Compound	System	Method	Remark	Fermi level above the amorphous InGaZnO$_{4}$ VBM at which charge states +1 and -1 have equal formation energy [eV]	E$_{C}$ − E$_{t}$ (+1/-1, a-InGaZnO$_{4}$) [eV]	Fermi level above the amorphous SiO$_{2}$ VBM at which charge states +1 and -1 have equal formation energy [eV]	E$_{C}$ − E$_{t}$ (+1/-1, a-SiO$_{2}$) [eV]
H_i near the amorphous SiO$_{2}$/amorphous InGaZnO$_{4}$ interface, model 2	0.1 Å into the amorphous InGaZnO4 from interface 1, bonded to 1 O at charge +1, bonded to 1 In + 1 Zn at charge -1	hybrid DFT (HSE06)	one site in one model; one charge is only metastable; the glass itself may hold the carrier; this method missed its lab check	3.26	-0.64	4.73	2.74